First-principles data

Formula; Space group; Theory; Formation energy [eV/atom]
MgAg4In; C2/m; DFT-r2SCAN; -0.11
Ag3Au6Al; P21/m; DFT-r2SCAN; -0.13
VAl28; I-43m; DFT-r2SCAN; 0.06
Na4GaBr5; C2/m; r2SCAN+rVV10; -1.52